InGaZnO4 in the amorphous phase, O atom (bonded to 1 In and 3 Zn; 2.63 Å from the defect) at an O vacancy (charge 0; the missing O was bonded to 1 In and 3 Zn; nearest metals Zn at 1.6 Å, In at 1.7 Å, Zn at 1.8 Å, Zn at 2.8 Å and Zn at 3.3 Å) | LAK on r2SCAN geometries (remark: such values missed their lab check; a learned potential made the glass; includes a lasting rearrangement of the glass; the sign means little, as η is near 1) | quadrupole coupling C_Q of ¹⁷O: 1.42 MHz